DFT results

With r²SCAN+rVV10, we obtain for Cs₂NaCmBr₆ [Fm-3m] a band center ε_4p − E_VBM of occupied Br states of -1.22 eV. With r²SCAN+rVV10, we obtain for YHgTe2 [P-1] a band center ε_5p − E_VBM of occupied Te states of -2.07 eV. Calculations on K₂ZrI₄Cl₂ [C2/m] with r²SCAN+rVV10 yield a band center ε_3p − E_VBM of occupied Cl states of -2.78 eV. With r²SCAN+rVV10, we obtain for CaLaPS [R3m] a band center ε_3p − E_VBM of occupied S states of -2.57 eV. With r²SCAN+rVV10, we obtain for Rb₂SiTe₃ [C2/m] a band center ε_5p − E_VBM of occupied Te states of -1.51 eV. With r²SCAN+rVV10, we obtain for Na₂PbTeSe [Cmcm] a band center ε_5p − E_VBM of occupied Te states of -1.92 eV, a number of 4p electrons per selenium atom in filled states of 4.8 and a band center ε_4p − E_VBM of occupied Se states of -2.10 eV. Calculations on AuGa₅Te₈ [C2] with r²SCAN+rVV10 yield a band center ε_5s − E_VBM of occupied Te states of -11.50 eV, a number of 5p electrons per tellurium atom in filled states of 4.2 and a band center ε_5p − E_VBM of occupied Te states of -3.08 eV. With r²SCAN+U+rVV10, we obtain for Pb₂CrCl₆ [P2₁/c] a band center ε_3p − E_VBM of occupied Cl states of -3.26 eV. With r²SCAN+rVV10, we obtain for CsCeSnSe₄ [P2₁/m] a band center ε_5s − E_VBM of occupied Sn states of -8.71 eV, a number of 5p electrons per tin atom in filled states of 2.1, a number of 4p electrons per selenium atom in filled states of 4.6 and a band center ε_4p − E_VBM of occupied Se states of -2.49 eV. Calculations on CsVP₂S₇ [C2] with r2SCAN meta-GGA yield a band center ε_3p − E_VBM of occupied S states of -3.01 eV. With r²SCAN+rVV10, we obtain for K₃InSe₃ [C2/m] a band center ε_4p − E_VBM of occupied Se states of -0.95 eV. With r²SCAN+rVV10, we obtain for Rb₂LiAlAs₂ [Ibam] a band center ε_4p − E_VBM of occupied As states of -1.55 eV. With r²SCAN+rVV10, we obtain for UHSeI [R3m] a band center ε_4p − E_VBM of occupied Se states of -2.07 eV, a number of 5p electrons per iodine atom in filled states of 4.9 and a band center ε_5p − E_VBM of occupied I states of -3.13 eV. Calculations on Cs₂UTeI₅ [I4mm] with r²SCAN+U yield a band center ε_5s − E_VBM of occupied Te states of -9.36 eV, a number of 5p electrons per tellurium atom in filled states of 4.4, a band center ε_5p − E_VBM of occupied Te states of -0.65 eV, a number of 5p electrons per iodine atom in filled states of 5.3 and a band center ε_5p − E_VBM of occupied I states of -2.06 eV. Calculations on Ba2GeS5 [Cm] with r²SCAN+rVV10 yield a band center ε_3p − E_VBM of occupied S states of -2.49 eV. Calculations on La₃BiTe₃ [R-3] with r²SCAN+rVV10 yield a band center ε_6p − E_VBM of occupied Bi states of -1.07 eV, a number of 5s electrons per tellurium atom in filled states of 1.7, a band center ε_5s − E_VBM of occupied Te states of -10.63 eV, a number of 5p electrons per tellurium atom in filled states of 4.5 and a band center ε_5p − E_VBM of occupied Te states of -2.33 eV. With r²SCAN+U+rVV10, we obtain for CsPb₂VI₈ [P-1] a band center ε_3d − E_VBM of occupied V states of -1.73 eV, a number of 5p electrons per iodine atom in filled states of 5.3 and a band center ε_5p − E_VBM of occupied I states of -1.60 eV. Calculations on Ag₂HgSnTe₃S [Cm] with r²SCAN+rVV10 yield a band center ε_3p − E_VBM of occupied S states of -3.39 eV. With r²SCAN+rVV10, we obtain for Cs₃ScU₂Te₆ [C2/m] a band center ε_5f − E_VBM of occupied U states of -0.21 eV, a number of 5s electrons per tellurium atom in filled states of 1.7, a band center ε_5s − E_VBM of occupied Te states of -11.28 eV, a number of 5p electrons per tellurium atom in filled states of 4.8 and a band center ε_5p − E_VBM of occupied Te states of -2.76 eV. With r²SCAN+rVV10, we obtain for CsRb2BP2 [C2/c] a band center ε_3p − E_VBM of occupied P states of -1.46 eV. Calculations on LaAg3S3 [R-3] with r2SCAN meta-GGA yield a band center ε_3p − E_VBM of occupied S states of -2.54 eV. With r²SCAN+rVV10, we obtain for Cs₃Sn₂Br₄Cl₃ [Immm] a band center ε_4p − E_VBM of occupied Br states of -3.39 eV, a number of 3p electrons per chlorine atom in filled states of 5.6 and a band center ε_3p − E_VBM of occupied Cl states of -3.98 eV. With r²SCAN+rVV10, we obtain for ZrS2IBr [P-1] a band center ε_4p − E_VBM of occupied Br states of -2.66 eV. With r²SCAN+rVV10, we obtain for Cs3SbS3 [P213] a band center ε_3p − E_VBM of occupied S states of -1.19 eV. With r²SCAN+rVV10, we obtain for CaLaAsS [R3m] a band center ε_4p − E_VBM of occupied As states of -0.93 eV, a number of 3p electrons per sulfur atom in filled states of 5.0 and a band center ε_3p − E_VBM of occupied S states of -2.85 eV. With r²SCAN+rVV10, we obtain for Rb₂TlBaBr₅ [Cmc2₁] a band center ε_5p − E_VBM of occupied Ba states of -12.26 eV, a number of 4p electrons per bromine atom in filled states of 5.7 and a band center ε_4p − E_VBM of occupied Br states of -2.01 eV. Calculations on KLaNb₆Cl₁₈ [R3] with r²SCAN+rVV10 yield a band center ε_4d − E_VBM of occupied Nb states of -3.20 eV, a number of 3p electrons per chlorine atom in filled states of 5.3 and a band center ε_3p − E_VBM of occupied Cl states of -4.37 eV. With r²SCAN+rVV10, we obtain for BaPb₂S₃ [Immm] a band center ε_3p − E_VBM of occupied S states of -1.89 eV. With r²SCAN+rVV10, we obtain for BaGaAs₂ [C2/c] a band center ε_4s − E_VBM of occupied As states of -10.13 eV, a number of 4p electrons per arsenic atom in filled states of 4.0 and a band center ε_4p − E_VBM of occupied As states of -2.14 eV. Calculations on Cs₂TlCuBr₄ [Cmcm] with r²SCAN+rVV10 yield a band center ε_3d − E_VBM of occupied Cu states of -0.80 eV, a number of 4p electrons per bromine atom in filled states of 5.6 and a band center ε_4p − E_VBM of occupied Br states of -2.40 eV. Calculations on CoFeAlSe₄ [P4₁22] with r2SCAN meta-GGA yield a band center ε_4p − E_VBM of occupied Se states of -3.50 eV. Calculations on Pa2GeSbH2 [P-3m1] with r2SCAN meta-GGA yield a band center ε_1s − E_VBM of occupied H states of -4.74 eV.